| crystal | symmetry | case | functional | remark | result |
|---|---|---|---|---|---|
| 4H-SiC | - | B incorporated on the C sublattice next to B incorporated on the Si sublattice, most stable configuration of each charge state | HSE | not checked against measurements | lowest principal value of the elastic dipole (positive if it expands the crystal) (charge 0) -1.7 eV; middle principal value of the elastic dipole (positive if it expands the crystal) (charge 0) 0.3 eV; highest principal value of the elastic dipole (positive if it expands the crystal) (charge 0) 1.1 eV |
| GaAs (gallium arsenide) | - | B incorporated on the Ga sublattice next to an As vacancy defect, most stable configuration of each charge state | r²SCAN | - | lowest principal value of the elastic dipole (positive if it expands the crystal) (charge +3, Fermi level at the valence band top) 1.5 eV; middle principal value of the elastic dipole (positive if it expands the crystal) (charge +3, Fermi level at the valence band top) 1.5 eV; highest principal value of the elastic dipole (positive if it expands the crystal) (charge +3, Fermi level at the valence band top) 8.1 eV |
| InGaZnO₄ (indium gallium zinc oxide) | P2/m, #10 | Sn incorporated on the In sublattice next to a Zn antisite on the Ga site, ordered cations, ground-state configuration in each charge state | r²SCAN | not checked against measurements | lowest principal value of the elastic dipole (positive if it expands the crystal) (charge 0) -0.4 eV; middle principal value of the elastic dipole (positive if it expands the crystal) (charge 0) 0.9 eV; highest principal value of the elastic dipole (positive if it expands the crystal) (charge 0) 2.5 eV |
| baddeleyite-type HfO₂ | - | interstitial Co atom, lowest-energy state along the hop path | r²SCAN | a rival form or path lies close; the supercell may bias an open shell's anisotropy; not checked against measurements | lowest principal value of the elastic dipole (positive if it expands the crystal) (charge +2, Fermi level at the valence band top) 1.0 eV; middle principal value of the elastic dipole (positive if it expands the crystal) (charge +2, Fermi level at the valence band top) 7.5 eV; highest principal value of the elastic dipole (positive if it expands the crystal) (charge +2, Fermi level at the valence band top) 12.1 eV |
| wurtzite ZnO | P63mc | Sn on Zn's site, in its lowest form at each charge | HSE | unreliable, as a carrier is only weakly bound; not checked against measurements | lowest principal value of the elastic dipole (positive if it expands the crystal) (charge +1, Fermi level at the valence band top) 10.7 eV; middle principal value of the elastic dipole (positive if it expands the crystal) (charge +1, Fermi level at the valence band top) 12.4 eV; highest principal value of the elastic dipole (positive if it expands the crystal) (charge +1, Fermi level at the valence band top) 12.4 eV |
| α-quartz SiO2 | P3221 | Fe on Si's site, in its lowest form at each charge | HSEsol | the supercell may bias an open shell's anisotropy; not checked against measurements | lowest principal value of the elastic dipole (positive if it expands the crystal) (charge 0) -0.7 eV; middle principal value of the elastic dipole (positive if it expands the crystal) (charge 0) 1.0 eV; highest principal value of the elastic dipole (positive if it expands the crystal) (charge 0) 3.8 eV |
| diamond cubic Si | Fd-3m | Ga on Si's site next to interstitial F, in its lowest form at each charge | HSE | - | lowest principal value of the elastic dipole (positive if it expands the crystal) (charge 0) 6.6 eV; middle principal value of the elastic dipole (positive if it expands the crystal) (charge 0) 6.8 eV; highest principal value of the elastic dipole (positive if it expands the crystal) (charge 0) 17.8 eV |
| bixbyite In₂O₃ | - | Au incorporated on the In sublattice, most stable configuration of each charge state | DD-r2SCAN | not checked against measurements | lowest principal value of the elastic dipole (positive if it expands the crystal) (charge 0) -3.0 eV; middle principal value of the elastic dipole (positive if it expands the crystal) (charge 0) 4.4 eV; highest principal value of the elastic dipole (positive if it expands the crystal) (charge 0) 7.2 eV |